{"formula": "bare SrO-terminated tetragonal SrTiO3(001)", "case": "etch step F2(g) → 2 F (each on 2 Sr) (F2 breaking its F-F bond), periodic surface cell, 1.21 nm² in area", "xc": "rev-vdW-DF2//r2SCAN+rVV10", "remark": "not checked against measurements", "reaction energy (from the separated reactants to the product) [eV]": -4.28}